Relaxed structures from a DFT study of Zn2SnO4 (P4122) with Ce on 12.5% of the Zn sites (3.1×10²¹ cm⁻³); periodic array of neutral dopants, site beside 4 O, at the undoped r2SCAN lattice

They can include metastable forms, forms that only their symmetry keeps from distorting, and reference structures, such as a clean host or a free molecule. Many lattices were held, and may come from another functional.

A doped cell (CeSn4Zn7O16, net moment 1 μB), relaxed in r2SCAN on the undoped crystal's lattice:
{"group": "C2", "cell": {"a": 8.673, "b": 8.673, "c": 8.615, "beta": 90.0}, "sites": [["Ce", "2a", 0, 0.2503, 0], ["O", "4c", 0.1065, 0.366, 0.3764], ["O", "4c", 0.1163, 0.6301, 0.1094], ["O", "4c", 0.1227, 0.1342, 0.6211], ["O", "4c", 0.1237, 0.8727, 0.8843], ["O", "4c", 0.128, 0.8755, 0.3721], ["O", "4c", 0.1328, 0.6114, 0.6248], ["O", "4c", 0.144, 0.1111, 0.1513], ["O", "4c", 0.144, 0.3982, 0.8498], ["Sn", "4c", 0.124, 0.6383, 0.8626], ["Sn", "4c", 0.1394, 0.369, 0.6124], ["Zn", "2b", 0, 0.7449, 0.5], ["Zn", "4c", 0.1119, 0.1085, 0.3839], ["Zn", "4c", 0.1143, 0.8813, 0.1303], ["Zn", "4c", 0.246, 0.501, 0.2527]]}
